Computed values

- amorphous SiO2 of low density, one H2O molecule: transition-state theory on PBE0-D3(BJ) on r²SCAN+rVV10 geometries (remark: not checked against measurements; the glass is a bond-switching model; uncertain by an order of magnitude or more; a real film may be far more permeable; in some cells what the saddle joins is unconfirmed, or a lower path may be missing, or the top is approximate, as no saddle converged, or one of the path's saddles is unconfirmed, so the barrier may be too low) log10 of the permeability in mol/(m s Pa) (dilute gas, 200 °C, median over 5 cells) -12.1, log10 of the permeability in mol/(m s Pa) (dilute gas, 400 °C, median over 5 cells) -12.6, log10 of the permeability in mol/(m s Pa) (dilute gas, 900 °C, median over 5 cells) -13.0
- H/Si(110) at a coverage of one H on every top-layer Si atom, etch step (*Si)SiCl3 + HCl(g) → *SiH + SiCl4(g) (HCl breaking the last Si-Si back bond; once the site has reacted with 2 HCl), 1.25 nm² slab model: r²SCAN+rVV10 (remark: its k-points omit Γ, so the gap may be too wide) highest occupied level of the slab (before the step, relative to vacuum) -5.80 eV, lowest unoccupied level of the slab (before the step, relative to vacuum) -4.13 eV
- melt-quenched amorphous InGaZnO4 (quench rate 270 K/ps), O vacancy holding one H (charge 0; as H on metal; the missing O was bonded to 1 In, 1 Ga and 2 Zn; nearest metals Ga at 1.9 Å, Zn at 2.4 Å, Zn at 2.5 Å, In at 2.9 Å and Ga at 3.4 Å): DFT (r2SCAN) (remark: not checked against measurements; a learned potential made the glass; this form is never the stable one in HSE06) standard deviation of the whole ESR pattern from In, Ga and H hyperfine splittings 638.2 mT, standard deviation of the whole ESR pattern from In, Ga and H hyperfine splittings (without the nucleus that adds most) 9.4 mT, participation ratio of the spin (as a share of a cell of about 170 atoms) 0.029
- freestanding HfO2 membrane with (111) faces and 4 cation layers, derived from the polar oIII polymorph (Pca2_1), polar axis: c, supercell: 1×2, negative-to-positive face transfer: 1 O²⁻ per 90 Å²: r²SCAN+rVV10 (remark: the same calculation in HSE06 missed its lab check; the k-mesh can miss a band edge) ionisation energy (from the bulk band edge, polarization's positive face) 7.64 eV, ionisation energy (from the bulk band edge, polarization's negative face) 7.28 eV
- F in place of one Ti atom 4.2 Å below the Al-terminated γ-TiAl(110) surface, indices of the four-atom cell, F relaxes off the site: BEEF-vdW on rescaled rev-vdW-DF2 geometries (remark: the same calculation in rev-vdW-DF2 missed its lab check on pure metals) substitution energy (F taken from gaseous HF minus ½ H2, Ti returned to solid Ti) 1.70 eV
- (2×1)-reconstructed Ge(100) surface with each dimer atom capped by a single H, etch step (*Ge)2(*GeH)GeF + HF(g) + HF(g) → (*Ge)2GeF2 + *GeH2 + HF(g) (HF breaking the Ge-Ge dimer bond, with a second HF as the proton's relay), 1.28 nm² slab model: transition-state theory on HSE06-D3(BJ)//r²SCAN+rVV10 with a ωB97M-V cluster correction (remark: r2SCAN+rVV10 missed its lab check on barriers; a higher saddle may lie on the way) log10 of the rate constant of crossing the barrier in s⁻¹ (from the adsorbed state, 25 °C) -16.5, log10 of the rate constant of crossing the barrier in s⁻¹ (from the adsorbed state, 250 °C) -4.1, log10 of the rate constant of crossing the barrier in s⁻¹ (from the adsorbed state, 600 °C) 2.5
- a 2-atom Ag cluster on Ag(111), lowest flat-lying form: r²SCAN+rVV10 shortest Ag-Ag distance within the cluster 2.77 Å, shortest distance to a surface Ag atom 2.73 Å, net Bader charge on the cluster 0.01 e, net Hirshfeld spin moment on the cluster 0.0 μB, adhesion energy against the free cluster frozen in this shape (positive if bound) 3.32 eV
- the Σ25 (430)[001] symmetric tilt grain boundary in bcc Mo: r²SCAN + Landauer transport (remark: this method missed its lab check) specific resistance 0.568 fΩ m², mean electron reflection probability 40.1 %, Landauer conductance per area 0.7061 ×10¹⁵ S/m²
- the reaction CH3O* → CH3* + O* on Al/Ir-terminated IrAl(110): optB88-vdW//rev-vdW-DF2 (remark: the same calculation in rev-vdW-DF2 missed its lab check) activation barrier from the adsorbed reactant 1.49 eV
- β-Si3N4(0001) with F and NH coverages of 6.0 and 6.0 nm⁻², respectively, reaction Si* + F* + CH3OH(g) → Si(OCH3)* + HF(g) at a top Si atom (originally bonded to 3 N and 1 F), A = 1.50 nm² per surface cell: RPBE//r²SCAN+rVV10 (remark: not checked against measurements) reaction energy of the ligand's uptake 0.68 eV
- clean Ru(0001) surface, reaction Ru(chd)(CO)3 → Ru(chd)(CO)2* + CO* (Ru(chd)(CO)3 = tricarbonyl(1,3-cyclohexadiene)ruthenium) at a full inhibitor layer of 3-hexyne (bound by hexyne → C6H9* + ½ H2; 3.2 per nm²), less one molecule per cell,, 1.57 nm² periodic slab, gas held at 10 Pa: transition-state theory on r²SCAN+rVV10 (remark: not checked against measurements; from a constrained structure, not a true saddle; other bonds change too; the inhibitors move aside, over an unknown barrier; the rate leaves out the wait in a deeper state, so may be far too fast; the top may be a constrained point on the way into the layer; with estimated vibrations) Arrhenius activation energy of the reaction from the adsorbed state (250 °C) 0.33 eV, log10 of the prefactor of the reaction from the adsorbed state in s⁻¹ (250 °C) 10.6, log10 of the rate constant of the reaction from the adsorbed state in s⁻¹ (250 °C) 7.5, log10 of the reverse rate constant in s⁻¹ (250 °C) -11.4, log10 of the reaction probability per collision (250 °C) -5.9
- MoSi2(10-11) surface reaction SiI3N(CH3)2* → SiI2N(CH3)2* + I* (hexagonal crystal structure, Si-terminated slab): harmonic transition-state theory on RPBE//rev-vdW-DF2 (remark: the surface itself rearranges) log10 of the backward rate constant in s⁻¹ (300 °C, per site at unit coverages) 3.0, log10 of the reaction probability per collision from the gas (300 °C) -13.4
- hydroxylated α-Al2O3(0001) (15.3 bridging OH/nm²), band of the O-H stretch of hydrogen-bonded OH bonded to two Al and Hf (one mode per cell) at the reacting site after the step O-H* + Hf(OMe)4 → O-Hf(OMe)3* + MeOH, A_cell = 1.4 nm²: DFT-PBEsol (remark: the product may have lower forms) mean length of the stretching bonds 0.987 Å
- bixbyite indium sesquioxide [Ia-3], V_In, In site with O coordination number 6 and average bond distance 2.19 Å, supercell moment 2 μB for charge +1, 1 μB for charge 0: hybrid DFT (HSE06) (remark: the same atoms are lower as another defect; the carrier changes its orbital on the way; the host also self-traps holes; such barriers missed their lab check, and real ones can be far lower) Marcus capture barrier (hole capture at charge 0) 0.00 eV
- freestanding ZrO2 membrane with (001) faces and 3 cation layers, derived from the polar oIII polymorph (Pca2_1), polar axis: c, supercell: 1×2, negative-to-positive face transfer: 1 O²⁻ per 53 Å²: r²SCAN+rVV10 (remark: the same calculation in HSE06 missed its lab check; it may have no barrier to the lower form; only metastable; the k-mesh can miss a band edge) ionisation energy (from the bulk band edge, polarization's positive face) 8.32 eV, ionisation energy (from the bulk band edge, polarization's negative face) 7.63 eV
- AlMe2Cl adsorbed on fluorinated β-Ga2O3(010), with 2.9 terminal F and 8.7 bridging F per nm², molecularly adsorbed at 0.73 per nm²: rev-vdW-DF2//r²SCAN+rVV10 (remark: not checked against measurements; the surface is metastable, as it has a lower form; at best metastable, as a reacted form is lower in r2SCAN+rVV10) adsorption energy (against half a free [AlMe2Cl]2 molecule) -1.39 eV